Calculated properties

crystal & space group & case & theory & remark & result & measured \\
\hline
cubic Sr$_{3}$AsSb & Pm-3m & at 2 gigapascals & PBEsol+D3(BJ) & - & m$_{h}$* (harmonic average over directions) 0.078 m_0 & - \\
orthorhombic Cs$_{2}$Pb$_{2}$Cl$_{3}$Br$_{3}$ & Pmm2 & - & r²SCAN & - & m$_{h}$* (harmonic average over directions) 0.196 m_0 & - \\
tetragonal HfZrSe$_{4}$ & P-4m2 & - & vdW-DF-C09 & - & m$_{h}$* (harmonic average over directions) 0.269 m_0 & - \\
Li6S2HI & C2 & +3% biaxial strain in the (001) plane, other dimensions held & GGA-PBEsol & - & m$_{h}$* (harmonic average over directions) 1.159 m_0; avg. in-plane stress (+ = tension) 1.844 GPa & - \\
InGaAlP3 & P3m1 & +1.5% biaxial strain in the (11-20) plane & GGA-PBEsol & - & m$_{h}$* (harmonic average over directions) 0.260 m_0; energy relative to the unstrained structure 4.739 meV atom⁻¹; avg. in-plane stress (+ = tension) 2.335 GPa & - \\
trigonal YScAlN$_{3}$ & P3m1 & - & GGA-PBEsol & doubtful: the gap is so narrow that the bands may be inverted & m$_{h}$* (harmonic average over directions) 0.417 m_0 & - \\
B3 AlSb & - & [111] axis strained uniaxially by +0.5% & PBE+D3(BJ) & - & m$_{h}$* (harmonic average over directions) 0.178 m_0 & unstrained AlSb (zincblende, F-43m): hole mass 0.4 m_e (300 K) \\
monoclinic MgSiO$_{3}$ & C2/m & [010] axis strained uniaxially by +2.25% & GGA-PBEsol & - & m$_{h}$* (harmonic average over directions) 2.551 m_0; energy relative to the unstrained structure 4.598 meV atom⁻¹; longitudinal stress in uniaxial tension (+) or compression (−) 6.400 GPa & - \\
monoclinic SnSiO$_{4}$ & P2$_{1}$ & - & GGA-PBE & doubtful & m$_{h}$* (harmonic average over directions) 5.657 m_0 & - \\
trigonal MgZn$_{2}$S$_{2}$Se & P3m1 & - & GGA-PBEsol & - & m$_{h}$* (harmonic average over directions) 0.335 m_0 & - \\
Na3SbSeS3 & R3m & - & r²SCAN & - & m$_{h}$* (harmonic average over directions) 0.940 m_0 & - \\
Zn4S3Te & Cm & -2% biaxial strain in the (001) plane & r²SCAN & doubtful & m$_{h}$* (harmonic average over directions) 0.372 m_0 & - \\
Pb2Zn3S4Se & R3m & - & GGA-PBEsol & - & m$_{h}$* (harmonic average over directions) 0.376 m_0 & - \\
tetragonal HfSn$_{3}$O$_{8}$ & I-42m & - & GLLB-SC & - & m$_{h}$* (harmonic average over directions) 1.522 m_0 & - \\
BaSrTi2O6 & P4/mmm & - & DFT-LDA & doubtful & m$_{h}$* (harmonic average over directions) 1.106 m_0 & - \\
rhombohedral Ga$_{2}$Al$_{3}$As$_{5}$ & R3m & - & GGA-PBEsol & - & m$_{h}$* (harmonic average over directions) 0.155 m_0; Hill shear modulus 40.93 GPa; VRH-averaged elastic modulus E 103.0 GPa; single-crystal elastic constant C11 133.6 GPa; single-crystal elastic constant C12 44.14 GPa & - \\
BaSrHf2O6 & R3m & - & DFT-LDA & doubtful & m$_{h}$* (harmonic average over directions) 1.307 m_0 & - \\
cubic perovskite RbPbI$_{3}$ & - & - & r²SCAN & - & m$_{h}$* (harmonic average over directions) 0.153 m_0; Hill shear modulus 7.30 GPa; VRH-averaged elastic modulus E 19.09 GPa; single-crystal elastic constant C11 40.51 GPa; single-crystal elastic constant C12 4.61 GPa & - \\
monoclinic Be$_{2}$Cd$_{2}$SeTe$_{3}$ & C2 & - & GGA-PBEsol & - & m$_{h}$* (harmonic average over directions) 0.243 m_0; Hill shear modulus 24.96 GPa; VRH-averaged elastic modulus E 64.70 GPa; VRH Poisson's ratio 0.296; isotropic aggregate V$_{P}$ 3.900 km/s & - \\
trigonal Zn$_{2}$SeTe & P3m1 & - & GGA-PBEsol & - & m$_{h}$* (harmonic average over directions) 0.203 m_0 & - \\
tetragonal Na$_{4}$LiH$_{5}$ & I4/mmm & - & GGA-PBEsol & - & m$_{h}$* (harmonic average over directions) 0.760 m_0; Hill shear modulus 22.98 GPa; VRH-averaged elastic modulus E 53.17 GPa; single-crystal elastic constant C11 58.06 GPa; single-crystal elastic constant C12 7.78 GPa & - \\
trigonal AlGa$_{3}$Sb$_{4}$ & P3m1 & at 6 gigapascals & GGA-PBE & - & m$_{h}$* (harmonic average over directions) 0.105 m_0 & - \\
rhombohedral SrTiO$_{3}$ & R3m & - & BLYP & - & m$_{h}$* (harmonic average over directions) 1.454 m_0 & - \\
rhombohedral RbGeI$_{3}$ & - & - & DFT-LDA & - & m$_{h}$* (harmonic average over directions) 0.065 m_0 & - \\